compound  system  functional  remark  result
Sb2AsS2(20-1) with a Pb2OClF(010) overlayer  -  r2SCAN+rVV10 with HSE06 band edges  -  valence band step from Sb2AsS2 to Pb2OClF -2.71 eV; conduction band step from Sb2AsS2 to Pb2OClF 0.02 eV
Cu6Sn5(110) grown on Cu3Ge(001)  -  r2SCAN+rVV10  -  ideal work of separation 1.99 J m-2; shortest interatomic distance across the interface 2.40 Å; work function difference (Cu6Sn5 minus Cu3Ge) -0.15 eV
Fd-3m LiZn(111) on P4/nmm WO3(001)  -  r2SCAN+rVV10 with HSE06 band edges  this method failed a lab check: a barrier's change between two metals on one substrate  φBn -0.81 eV; φBp 2.48 eV
Y(0001) on C-ended WC(0001) (tungsten carbide structure)  -  r2SCAN+rVV10  -  interfacial spacing d 1.43 Å
interstitial O at the Al(001)/Ge(001) interface  1.55×10¹⁴ per cm²  HSE06 hybrid DFT  an idealized interface; the same calculation in r2SCAN failed its lab check  dopant segregation energy (interface minus Ge bulk) -2.40 eV; dopant segregation energy (interface minus Al bulk) -0.03 eV; E(impurity in Al) − E(impurity in Ge) -2.38 eV; electron barrier change due to interface doping, ΦBn(doped) − ΦBn(clean) 0.02 eV
ZrGe/BAs(001) metal-semiconductor junction  -  r2SCAN with HSE06 band edges  this method failed its lab check  φBn 1.03 eV; φBp 0.73 eV
a-SiO0.8N0.8/Si3Ge gate stack  -  dielectric-dependent PBE0  a learned potential made the glass; this method failed its lab check  computed Eg of the dielectric 6.428 eV
PtTe2 on Mo0.25W0.75Te2  -  r2SCAN+rVV10 with HSE06 band edges  -  conduction band step from Mo0.25W0.75Te2 to PtTe2 -0.225 eV
FePt(101) grown on Hf(0001)  -  r2SCAN+rVV10  -  ideal work of separation 4.79 J m-2; shortest interatomic distance across the interface 2.62 Å; work function difference (FePt minus Hf) 0.27 eV
LaGa2(0001) grown on HfB12(100)  -  r2SCAN+rVV10  -  ideal work of separation 3.05 J m-2; shortest interatomic distance across the interface 2.47 Å; work function difference (LaGa2 minus HfB12) -1.30 eV
monolayer WSi2N4 on Ta(110)  -  r2SCAN+rVV10 with HSE06 band edges  this method failed a lab check: a barrier's change between two contacts, against spectra  φBn 1.259 eV; φBp 1.435 eV
ScRh3(100) grown on AlInAs2(001) [zincblende (100)]  -  r2SCAN+rVV10  this method failed a lab check: work of separation  ideal work of separation 2.53 J m-2
GdInO3(10-10) with a CsBr(110) overlayer  -  r2SCAN+rVV10 with HSE06 band edges  4f levels left out  valence band step from GdInO3 to CsBr -0.04 eV; conduction band step from GdInO3 to CsBr 1.98 eV
Nb3Pt/Ge(111) metal-semiconductor junction  -  r2SCAN with HSE06 band edges  this method failed its lab check  φBn 0.70 eV; φBp -0.04 eV
GaS(0001) with a trigonal La2O3(0001) overlayer  -  r2SCAN+rVV10 with HSE06 band edges  -  valence band step from GaS to La2O3 0.11 eV; conduction band step from GaS to La2O3 3.11 eV
Sc2Pt/6H-SiC(0001) metal-semiconductor junction  -  r2SCAN with HSE06 band edges  this method failed its lab check  φBn 0.95 eV; φBp 1.96 eV
Pt(001) on BeO(10−10) (wurtzite structure)  -  r2SCAN+rVV10  -  interfacial spacing d 2.23 Å
Fm-3m Co2FeAl(100) on Fm-3m CaS(100)  -  r2SCAN+rVV10  this method failed a lab check: work of separation  ideal work of separation 1.23 J m-2
Ni3P(100) grown on PtGeSe(010)  -  r2SCAN+rVV10  this method failed a lab check: work of separation  ideal work of separation 1.83 J m-2
NbB(001) grown on SrCuAs(10-10)  -  r2SCAN+rVV10  -  shortest interatomic distance across the interface 2.08 Å; potential step due to the interface dipole -0.11 eV
ZrSi2/InAlP2(110) metal-semiconductor junction  -  r2SCAN with HSE06 band edges  this method failed a lab check: a barrier's change between two contacts on one III–V crystal; this method failed a lab check: a barrier's change between two nitrides or other such compounds on Si or Ge  φBn 0.92 eV; φBp 1.31 eV
SiC(110) (F-43m) with an Ag2O3(010) overlayer  -  r2SCAN+rVV10 with HSE06 band edges  -  valence band step from SiC to Ag2O3 0.17 eV; conduction band step from SiC to Ag2O3 -0.36 eV
Pd3Sn/ZnSe(001) metal-semiconductor junction  -  r2SCAN meta-GGA  -  interface energy per unit area 0.74 J m-2
Mo(110) grown on Th3P4(110)  -  r2SCAN+rVV10  -  shortest interatomic distance across the interface 2.35 Å; potential step due to the interface dipole 0.66 eV
Ti5Ge3/AlSb(001) metal-semiconductor junction  -  r2SCAN meta-GGA  -  interface energy per unit area 1.10 J m-2
ZrSi2 on Si(110), with segregated Bi  -  r2SCAN meta-GGA  -  interface energy per unit area 1.48 J m-2
Bi2Te3 in bilayer form  -  r2SCAN+rVV10  -  out-of-plane interlayer stiffness 33.1 GPa/nm; interfacial shear stiffness 17.2 GPa/nm; interlayer distance between facing atomic planes 2.989 Å
Y in place of Co at the interface of CoSi2(001) on Si(001), with half a plane of Co  1.69×10¹⁴ per cm²  r2SCAN meta-GGA  another sort of site lies lower; the contact is strongly strained; a lone dopant may differ; an idealized interface; this method failed its lab check  ΔE (interstitial in Si bulk minus main interface site) 4.05 eV; relative defect energy of X_Co in the interface, referred to the main interface site 0.00 eV; ΔE (main interface site → interfacial interstitial site) -0.67 eV; dopant energy on the Co sublattice deep inside CoSi2, relative to the primary interface site 3.74 eV; dopant energy on the Si sublattice deep inside CoSi2, relative to the primary interface site 3.17 eV
Ga0.875In0.125N/Al0.8125In0.1875N, (0001) orientation, at the in-plane lattice constant of GaN  -  HSE06 + spin-orbit coupling  -  conduction band step from Ga0.875In0.125N to Al0.8125In0.1875N 0.662 eV; computed band gap of Ga0.875In0.125N 2.746 eV; computed band gap of Al0.8125In0.1875N 3.668 eV
GaS(0001) grown on SrZn2P2(0001)  -  r2SCAN+rVV10  -  ideal work of separation 0.29 J m-2; shortest interatomic distance across the interface 2.97 Å; potential step due to the interface dipole -0.43 eV
MoB on AlSb(110)  -  r2SCAN with HSE06 band edges  this method failed its lab check  φBn 0.70 eV; φBp 0.87 eV
MgSiAs2(100) with a MgGeAs2(100) overlayer, coincidence cell 3  -  r2SCAN+rVV10 with dielectric-dependent hybrid r2SCAN band edges  not checked against measurements  valence band step from MgSiAs2 to MgGeAs2 0.24 eV; conduction band step from MgSiAs2 to MgGeAs2 -0.05 eV